Sr₄H₂O₃ (R3̄m) by r2SCAN → ΔE_f -2.09 eV per atom
Ba₂TlLiTe₃ (Cmce) by r2SCAN+rVV10, harmonic → lowest zone-center optical phonon frequency from r2SCAN (imaginary modes shown as negative) 21 1/cm, maximum Γ-point phonon frequency ω_max (r²SCAN, no non-analytic term correction) 380 1/cm, r2SCAN minimum phonon frequency ω_min over cell-doubling modes (< 0 if imaginary) 14 1/cm, frequency of the most unstable phonon mode from r2SCAN (negative, or 0 if all modes are stable) 0 1/cm, highest phonon frequency calculated with r2SCAN 383 1/cm, average phonon frequency (r2SCAN) 102 1/cm
ScNaS₂ (R3̄m), phosphorus substituting for sulfur by the study of a defect (r2SCAN+rVV10, against HSE06's band edges, with one trapped carrier's self-interaction removed) → defect formation energy at mid-gap under the most favorable growth conditions 1.13 eV
(211)-oriented PtFe₃N surface (Pm3̄m) by r2SCAN → surface energy γ 1.98 J/m^2
wadeite-type TiTl₂Si₃O₉ by r2SCAN+rVV10 → ΔE_f -2.71 eV per atom
TbCeSe₃ (Fddd) by r2SCAN → volume 31.3 Å^3/atom
NbRaO₃ (Pm3̄m) by r2SCAN+rVV10 → incompressibility 186 GPa
BiBa₃O₅ (C2/m) by r2SCAN+rVV10 → density 6.66 g cm⁻³, energy relative to competing phases 25 meV atom⁻¹, atomization energy per atom 5.00 eV per atom
(110)-oriented WTi₂O surface (P4/nmm) by r2SCAN → surface energy γ 2.10 J/m^2
As₂Te₂Se (R3̄m) by r2SCAN+D4 → density 5.99 g cm⁻³, energy relative to competing phases 5 meV atom⁻¹
SrTl₂O₂ (R3̄m) by HSE06 → theoretical minimum direct band gap 2.67 eV, bandgap calculated with spin–orbit coupling (SOC) 2.35 eV, density 8.10 g cm⁻³, energy relative to competing phases -28 meV atom⁻¹
PdIrBa₂B₂N₂ (P4̄m2) by r2SCAN → density 8.04 g cm⁻³, energy relative to competing phases 133 meV atom⁻¹, atomization energy per atom 5.47 eV per atom, DOS(E_F) 0.11 per eV per atom
W₂SiS₆ (P2) by r2SCAN+rVV10 → volume 22.8 Å^3/atom
Ga₅SbAs₄ (P2₁) by r2SCAN+rVV10 → theoretical bandgap 0.89 eV
(100)-oriented sodium tungstate surface (Fd3̄m) by r2SCAN → surface energy γ 0.54 J/m^2
Zn4TiMo3O12 (Cm), neutral Ti vacancy by r2SCAN → ΔM_tot per vacancy 2 μB
NbTa₃Si₂ (Cmmm) by PBEsol → density 12.08 g cm⁻³, energy relative to competing phases 12 meV atom⁻¹, DOS(E_F) 0.54 per eV per atom
Ti8IrPt7Ge8 (F-43m) by r2SCAN → theoretical bandgap 0.00 eV
beta-boron trioxide (Cmc2₁) by HSE06 → net magnetization 0.00 μ_B/atom
ScRbTe₂ (P6₃/mmc) by r2SCAN+rVV10 → ΔE_f -1.47 eV per atom
Ta4BeSi3As4 (P-42m) by r2SCAN → volume 15.8 Å^3/atom
CdTe3 (P-3m1), (10-13) surface by r2SCAN+D4 (remark: perhaps lowered by a distortion) → surface energy γ 0.04 J/m^2
TcGe2 (I4/mmm) by r2SCAN → density 9.15 g cm⁻³, energy relative to competing phases 217 meV atom⁻¹, atomization energy per atom 4.65 eV per atom, DOS(E_F) 0.62 per eV per atom
Zn₂BeSi₃As₆ (C2) by r2SCAN → shear modulus μ 53 GPa, tensile modulus 130 GPa